First-principles data

DLPNO-CCSD(T)/CBS//B3LYP-D4 plus ωB97M-V/SMD solvation with no outer waters gives the reaction [Zr(OH)$_{4}$(H$_{2}$O)$_{2}$] + C$_{6}$H$_{6}$O ⇌ [Zr(C$_{6}$H$_{5}$O)(OH)$_{3}$(H$_{2}$O)$_{2}$] + H$_{2}$O in aqueous solution (ligand, in any protonation state: phenolate) (remark: not checked against measurements, and ωB97M-V/SMD's mean absolute error on binding constants is 9.3 log units) a log10 of the equilibrium constant at 25 °C of 2.4.
r2SCAN+rVV10 predicts that the etch step (*Ge)2(*GeH)Ge(OH) + H2O(g) + H2O(g) → (*Ge)(*GeH)Ge(OH)2 + *GeH + H2O(g) (H2O breaking the Ge-Ge back bond, with a second H2O as the proton's relay) on Ge(100)-(2×1), with one H on each dimer atom (1.28 nm² cell) (remark: its k-points omit Γ, so the gap may be too wide) has a lowest unoccupied level of the slab (after the step, with any gaseous product gone, relative to vacuum) of -3.65 eV.
r²SCAN predicts that an In atom (bonded to 5 O at 2.07 to 2.20 Å) in amorphous In-Ga oxide (In:Ga = 2:1) (defect-free, quenched sample 6) (remark: such values missed their lab check, which had only other elements; a learned potential made the glass) has a quadrupole coupling C_Q of ¹¹⁵In of 231 MHz and a field-gradient asymmetry η of 0.57.
HSE predicts that a defect pair of substitutional gallium and chromium at an interstitial site in elemental silicon (charge +1, spin 2, about Cs symmetry, nucleus: Si with 4 Si at 2.33 to 2.42 Å and 1 Cr at 2.52 Å, 2.52 Å from the atom with the most spin, mean of 2 alike) (remark: the isotropic part lacks core polarization) has an isotropic ²⁹Si hyperfine coupling a of 7.73 MHz and an axial ²⁹Si hyperfine coupling b (A∥ = a + 2b) of 0.97 MHz.
HSE gives an N dangling bond (backed by two Si) with Se in place of the N near the interface of Si3N4 on the polar faces of Al0.25Ga0.75N (1.8 Å into the amorphous Si3N4 from interface 2, the N face, (000-1), of Al0.25Ga0.75N against Si3N4) (remark: one site in one model) a net spin moment (charge state 0) of 0.00 μB, a length of the Se atom's shortest bond, to Si (charge state 0) of 2.243 Å and an intrinsic atomic orbital (IAO) charge of the Se atom (charge state 0) of -0.29 e.
r²SCAN predicts that a Zn atom (bonded to 3 O and 1 H; to 4 O without the defect; 1.77 Å from the defect) at an O vacancy holding one H (charge +1; as H on metal; the missing O was bonded to 1 In, 1 Ga and 1 Zn; nearest metals Ga at 1.9 Å, Zn at 2.2 Å, Zn at 2.7 Å, In at 3.0 Å and Ga at 3.7 Å) in amorphous phase of In-Ga-Zn-O with 2:1:2 cation stoichiometry (remark: such values missed their lab check; a learned potential made the glass; the sign means little, as η is near 1) has a quadrupole coupling C_Q of ⁶⁷Zn of 21.9 MHz and a field-gradient asymmetry η of 0.94.
HSE gives interstitial H near the interface of SiO2 on relaxed Si0.25Ge0.75(001) (8.6 Å into the Si0.25Ge0.75 from interface 1, bonded to 1 Ge + 1 Si at charge +1, bonded to 1 Si at charge -1) (remark: one site in one model; a metastable level; this method missed its lab check) a transition level above valence band of amorphous SiO2 (0/-1) of 4.41 eV and a transition level below conduction band of amorphous SiO2 (0/-1) of 3.06 eV.
HSE06 on r2SCAN geometries gives an O atom (bonded to 1 In and 2 Ga; 3.27 Å from the defect) at interstitial H (charge -1; as a hydroxyl; nearest metals Ga at 2.3 Å, Ga at 2.4 Å, Ga at 2.6 Å, Ga at 3.0 Å and In at 3.3 Å) in amorphous oxide of In and Ga in the atomic ratio 1:2 (remark: such values missed their lab check; a learned potential made the glass; metals trap two of the electrons, and in HSE06 such forms are almost never as stable as charge +1) a quadrupole coupling C_Q of ¹⁷O of 4.28 MHz.